First-principles data

When K3Fe2Te4F in Imm2 is calculated with r²SCAN+rVV10, the heat of formation is -0.99 eV atom⁻¹.
We ran DFT-r2SCAN on Cs2ZnF4 in Cmcm and found that its total magnetic moment per atom is 0.00 μB per atom.
We ran DFT-PBE on NdSeCl in Pnma and found that its heat of formation is -2.06 eV atom⁻¹.
We ran DFT-PBEsol on TiNb<sub>2</sub>Ru<sub>3</sub>As<sub>3</sub> in Amm2, No. 38 and found that its heat of formation is -0.57 eV atom⁻¹.
We ran r²SCAN+U on RbMnF<sub>5</sub> in C2/c, No. 15 and found that its heat of formation is -2.75 eV atom⁻¹.
We ran r²SCAN+rVV10 on TlSbTe<sub>2</sub> in P-3m1, No. 164 and found that its ρ<sub>calc</sub> is 7.13 g/cm3, its energy of cohesion is 2.76 eV atom⁻¹ and its density of states at the Fermi energy is 0.022 per eV per atom. In the lab, TlSbTe2 (R-3m) shows a density of 7.34 g/cm³ (X-ray density).
When SrAuGaGe2 in I4mm is calculated with DFT-r2SCAN, the total magnetic moment per atom is 0.00 μB per atom.
When Ba<sub>3</sub>BeMn<sub>2</sub>O<sub>6</sub> in C2, No. 5 is calculated with a learned potential, on a structure that the potential relaxed and DFT didn't, the volume of the MLFF-optimized structure without DFT optimization is 15.87 Å^3/atom, the MLIP formation energy (MLIP-relaxed structure, no DFT relaxation) is -2.639 eV atom⁻¹ and the ΔE<sub>MLIP</sub> vs. competing phases (MLIP-relaxed, not DFT-relaxed) is 29 meV per atom.
When VOF in P4<sub>1</sub>2<sub>1</sub>2, No. 92 is calculated with r²SCAN+U, the ρ<sub>calc</sub> is 4.33 g/cm3 and the energy above the lowest-energy combination of other phases is 6 meV per atom. Experimentally, VOF (rutile, P42/mnm) has a density of 4.46 g/cm³ (directly observed density).
We ran DFT-HSE06 on LuOCl in P4/nmm, No. 129 and found that its calculated bandgap energy is 6.48 eV.
We ran a learned potential, quasi-harmonic to first order, on a structure that the potential relaxed and DFT didn't on Sm<sub>2</sub>MoSiO<sub>8</sub> in I-4m2, No. 119 and found that its MLIP-predicted c-axis CTE at 300 K is 7.0 ppm/°C.
We ran DFT-PBE on Hf<sub>2</sub>WO<sub>7</sub> in C222<sub>1</sub>, No. 20 and found that its volume is 14.4 Å^3/atom.